Computed values

Within r²SCAN, diffusion of interstitial Mg in Ta4N3 (I4/mmm, #139) (NaCl-derived structure with ordered structural vacancies) is found to have a Bader atomic charge of magnesium in the transition-state configuration of 1.56 e, a m_Mg at the TS of 0 Bohr magnetons, a relaxation volume at the saddle point of 19.7 Å^3, a minimum Mg-N distance at the transition state of 1.88 Å and a minimum Mg-Ta distance at the transition state of 2.33 Å.
A surface Mg atom (bonded to 5 O, and to Cl of the adsorbate; level with the adsorbate-free surface's top heavy atom) beside the adsorbed product of the step Si2Cl6 → SiCl3* + SiCl3* (SiCl3 = trichlorosilyl) on clean MgO(100) slab (areal coverage of 0.71 per square nanometer) was studied in r²SCAN on r²SCAN+rVV10 geometries (remark: the product may have lower forms), where its ground-state partial charge on Mg from Bader analysis equals 1.67 e and its Mg Bader charge (core-hole state, incl. hole charge) equals 2.27 e.
Mg diffusion via vacancies in ZrSi2 (Cmcm, #63) (on Si's site, paired with a Si vacancy, axes c < a < b) was studied in r²SCAN, where its Bader atomic charge of magnesium in the transition-state configuration equals 1.50 e, its m_Mg at the TS equals 0 Bohr magnetons, its relaxation volume at the saddle point equals 4.1 Å^3, its minimum Mg-Si distance at the transition state equals 2.66 Å and its minimum Mg-Zr distance at the transition state equals 2.87 Å.
The Mg interstitial in Ta5N6 (P6_3/mcm, #193) was studied in r²SCAN, where its Mg Bader charge equals 1.73 e, its magnetic moment on the Mg atom equals 0 Bohr magnetons, its relaxation volume equals 4.6 Å^3 and its shortest magnesium-nitrogen distance equals 2.14 Å.
Within r²SCAN, a Mg dopant on an Al site neighboring the Cu interstitial in corundum (Al2O3) (charge 0, atom: Mg with 6 O at 1.94 to 2.09 Å, 1 Cu at 2.15 Å and 1 Al at 2.48 Å, part of the defect) is found to have a ground-state q_Bader(Mg) of 1.64 e.
an extra Mg atom in amorphous La2O3 (charge +2, mean over cells) was studied in r²SCAN (remark: a learned potential made the glass), where its atoms-in-molecules charge of Mg in the pre-migration state equals 1.73 e, its M_tot (initial state of migration) equals 0.0 Bohr magnetons, its nearest-neighbour distance of Mg in the initial state of migration equals 1.97 Å and its E_strain(IS) of the amorphous host, migration equals 1.77 eV.
an Mg atom dissolved interstitially in amorphous TiB2 (relaxation started from the biggest holes in the network, averaged over sites) was studied in r²SCAN (remark: a learned potential made the glass), where its q_Bader(Mg) at the energy minimum equals 1.61 e, its atomic volume of Mg at its relaxed site from Bader analysis equals 5.4 Å^3, its magnetic moment of Mg at its equilibrium site equals 0 Bohr magnetons and its nearest-neighbor distance of Mg in the relaxed structure equals 2.27 Å.
Within r²SCAN, Mg diffusion via vacancies in TiB2 (P6/mmm, #191) (substitutional on the Ti site, paired with V_Ti) is found to have a Bader charge of Mg in the lowest-energy configuration of 1.68 e, a magnetic moment of the magnesium atom in the minimum-energy configuration of 0 Bohr magnetons, a ground-state relaxation volume of 0.3 Å^3, a closest Mg-B contact in the lowest-energy structure of 2.37 Å and a closest Mg-Ti contact in the lowest-energy structure of 3.02 Å.
Within r²SCAN, a Ga dopant on a Ti site neighboring a Mg dopant on a Ti site in rutile TiO2 (charge -3, atom: Mg with 6 O at 2.02 to 2.05 Å, part of the defect) is found to have a ground-state q_Bader(Mg) of 1.69 e.